First-principles data

MS-B86bl predicts that In2PAs [P-6m2] has a density of states within about 0.2 eV of the Fermi energy of 0.343 states/eV per atom and a Fermi velocity averaged over the Fermi surface of 7.263 10⁵ m/s.

DFT (r2SCAN) predicts that a (11-20) film of HgSnBi2 (about 9 Å thick ({110} on the underlying cubic axes), with Cd for the outermost Hg) (remark: doubtful) has a density of states within about 0.2 eV of the Fermi energy of 0.532 states/eV per atom.

DFT (LDA) predicts that a (001) thin film of Cd4MgO5 (thickness ≈ 9 Å, Hg substituted for the outermost Cd) has a density of states within about 0.2 eV of the Fermi energy of 0.260 states/eV per atom.

DFT (LDA) predicts that GaMo4GeC2 [#187] has a density of states within about 0.2 eV of the Fermi energy of 0.533 states/eV per atom.

hybrid DFT (HSE06) gives the (101) face of Bi2Ti [#140] (6.7 Å thick) a density of states within about 0.2 eV of the Fermi energy of 0.471 states/eV per atom.

hybrid DFT (HSE06) predicts that the (11-20) face of NbCaO3 [#161] (11.1 Å thick) has a density of states within about 0.2 eV of the Fermi energy of 0.184 states/eV per atom.

rev-vdW-DF2 predicts that a two-dimensional (2D) nanosheet of HfSeTe [#164] (1L) has a density of states within about 0.2 eV of the Fermi energy of 0.248 states/eV per atom.

BEEF-vdW gives ZnPdSm [#189] a density of states within about 0.2 eV of the Fermi energy of 3.481 states/eV per atom, a spin polarization near E_F of 90.16 % and a maximum local spin moment of 5.541 μB.

DFT (LDA) gives the (010) face of AlAg5 [#65] (12.1 Å thick) (remark: doubtful) a density of states within about 0.2 eV of the Fermi energy of 0.265 states/eV per atom.

DFT-PBEsol predicts that the (110) surface of LaGaSe2 [Cmcm] (8.2 Å film) has a density of states within about 0.2 eV of the Fermi energy of 0.205 states/eV per atom.

optB88-vdW predicts that the (110) face of TiHfGe4 [#12] (8.9 Å thick) has a density of states within about 0.2 eV of the Fermi energy of 0.597 states/eV per atom.

hybrid DFT (HSE06) gives the (110) surface of Nb2W2Mo [Fmm2] (7.8 Å film) a density of states within about 0.2 eV of the Fermi energy of 0.658 states/eV per atom.

DFT (r2SCAN) gives the (100) face of Au6PdMg [#139] (6.0 Å thick) a density of states within about 0.2 eV of the Fermi energy of 0.340 states/eV per atom.

DFT (r2SCAN) gives the (11-20) face of IrRu3 [#187] (4.0 Å thick) (remark: doubtful) a density of states within about 0.2 eV of the Fermi energy of 1.503 states/eV per atom.

vdW-DF2 predicts that the (10-10) face of GaNiZr [#189] (11.8 Å thick) has a density of states within about 0.2 eV of the Fermi energy of 0.745 states/eV per atom.

HSEsol predicts that the (100) face of Pt4Rh3Ru2 [#12] (16.4 Å thick) has a density of states within about 0.2 eV of the Fermi energy of 0.913 states/eV per atom.

HSE12s predicts that the (11-20) face of Al3AgNi [#160] (7.1 Å thick) (remark: doubtful) has a density of states within about 0.2 eV of the Fermi energy of 0.328 states/eV per atom.

DFT-PBEsol predicts that the (10-10) face of ZnAg2La [#166] (7.9 Å thick) has a density of states within about 0.2 eV of the Fermi energy of 0.739 states/eV per atom.

optB86b-vdW predicts that the (101) face of Ir3Ge [#140] (8.8 Å thick) has a density of states within about 0.2 eV of the Fermi energy of 0.861 states/eV per atom.

DFT-PBEsol gives the (101) face of WTa5 [#123] (12.4 Å thick) a density of states within about 0.2 eV of the Fermi energy of 1.098 states/eV per atom.

r²SCAN+SOC predicts that IrRuCaSi2 [#119] has a density of states within about 0.2 eV of the Fermi energy of 0.470 states/eV per atom.

r²SCAN+SOC predicts that the (110) face of PdZrSc2 [#123] (4.6 Å thick) has a density of states within about 0.2 eV of the Fermi energy of 1.196 states/eV per atom.

r²SCAN+SOC gives the (110) surface of MgPt5Zn4 [P4/mmm] (8.1 Å film) a density of states within about 0.2 eV of the Fermi energy of 0.361 states/eV per atom.

SG4 gives the (010) face of SnNiCuAg [#40] (8.9 Å thick) (remark: doubtful) a density of states within about 0.2 eV of the Fermi energy of 0.523 states/eV per atom.

DFT (LDA) gives the (100) face of CuZrSi2 [#129] (3.7 Å thick) a density of states within about 0.2 eV of the Fermi energy of 0.694 states/eV per atom.

rVV10 gives a two-dimensional (2D) nanosheet of MoTaS2Te2 [#6] (2-layer) a density of states within about 0.2 eV of the Fermi energy of 0.698 states/eV per atom.

r²SCAN+SOC gives CuPdV3 [#107] a density of states within about 0.2 eV of the Fermi energy of 0.830 states/eV per atom.

hybrid DFT (HSE06) predicts that the (10-10) face of Au6SrGe [#166] (9.9 Å thick) has a density of states within about 0.2 eV of the Fermi energy of 0.262 states/eV per atom.

DFT-PBEsol predicts that the (010) face of Zn5PtLa6 [#65] (7.8 Å thick) has a density of states within about 0.2 eV of the Fermi energy of 1.055 states/eV per atom.

DFT-PBEsol gives the (100) face of AlGa2Fe6 [#12] (3.9 Å thick) (remark: doubtful: the cells may differ in a second way, such as a distortion that only some of them made, so their differences needn't come from the stated change) a density of states within about 0.2 eV of the Fermi energy of 0.948 states/eV per atom and a spin polarization near E_F of -35.41 %.

DFT (r2SCAN) predicts that the (101) face of Ga3NbZr4 [#140] (7.0 Å thick) has a density of states within about 0.2 eV of the Fermi energy of 1.056 states/eV per atom.

HSE03 predicts that AgAu2RhSc4 [#166] has a density of states within about 0.2 eV of the Fermi energy of 0.554 states/eV per atom.